compound & case & theory & remark & infrared intensity (per cell, field normal to the surface) [km/mol] \\
\hline
amorphous SiO2 with 4.1 OH per nm² & band of the Si-O stretch of OH bonded to Si (mixed with the motion of the slab's own bonds; bend of OH bonded to Si; the higher in wavenumber of 2 such; one mode per cell) at the reacting site after the step O-H* + O-SiH3* → (O)2SiH2* + H2 (earlier: SiH3(NiPr2) binds at O-H and loses NiPr2 as HNiPr2), 1.5 nm² cell & rev-vdW-DF2 & not checked against measurements; one small patch, and a learned potential made the glass; the product may have lower forms & 9.4 \\
clean Si(001)-2×1 & band of the antisymmetric Ge-H stretch of GeH2 bonded to Ge and Si (one mode per cell) at the reacting site after the step Ge2H6(g) → Ge2H5* + H* (at neighbouring atoms of two dimers in one row (bare Si and bare Si)), 2.4 nm² cell & rev-vdW-DF2 & not checked against measurements; the product may have lower forms & 6.0 \\
H/Ge(100)-(2×1) at 1 ML coverage (one H on each dimerized Ge) & band of the skeletal bend at Ge bonded to three Ge and N (mixed with the torsion of CH3 bonded to N; motion of the slab's own bonds; one mode per cell) at the reacting site after the step Ge-H* + SiMe3(NMe2) → Ge-NMe2* + SiHMe3, slab model with a cell area of 1.3 nm² & rev-vdW-DF2 & not checked against measurements; the product may have lower forms & 0.1 \\
hydroxyl-terminated α-Al$_2$O$_3$(0001) (15.3 μ-OH/nm²) & band of the O-H stretch of hydrogen-bonded OH bonded to two Al (the higher in wavenumber of 2 such; 2 modes per cell) at the reacting site after the step O-H* + O-MoF5* → (O)2MoF4* + HF (earlier: MoF6 binds at O-H and loses F as HF), slab model with a cell area of 1.4 nm² & rev-vdW-DF2 & not checked against measurements; the product may have lower forms & 55 \\